HSE06 gives C8H18Cl4Si2 (P-1) a calculated least direct gap of 5.59 eV and a calculated band gap with spin-orbit coupling of 5.56 eV.